Formula & Space group & Case & Functional & Remark & Result \\
\hline
boron arsenide (BAs) & F-43m & O_i at the 90° B-core Shockley partial, Burgers vector 1/6⟨112⟩, line along ⟨110⟩, glide plane (111), core structure: glide set, with the double-period reconstruction, one defect per 13.5 Å of line & HSE06 on r2SCAN geometries & not checked against measurements & most stable charge state at the dislocation core with the Fermi level at mid-gap 0.00 e; most stable charge state in the bulk with the Fermi level at mid-gap 0.00 e \\
added Mn atom in a-InGaZnO4 & - & Fermi energy at midgap & r2SCAN & not checked against measurements; a learned potential made the glass & ground-state charge state 3 e \\
aluminum nitride (AlN) & P63mc & Sn substituting for Al at a mixed (a+c) threading dislocation, 1/3⟨11-23⟩ dislocation on (1-100), line parallel to [0001], energetically preferred core among those found, defect–defect distance along the line 10.0 Å & HSE06 on r2SCAN geometries & not checked against measurements & most stable charge state at the dislocation core with the Fermi level at mid-gap -1 e; most stable charge state in the bulk with the Fermi level at mid-gap 1 e; ε(+1/-1) − E_VBM,bulk at the core 2.70 eV; ε(+1/-1) − E_VBM in the bulk 4.50 eV \\
Rh_i in a-C:H with 36 at.% H & - & Fermi energy at midgap & PBEsol on r2SCAN geometries & not checked against measurements; the glass is a bond-switching model & ground-state charge state 0.00 e \\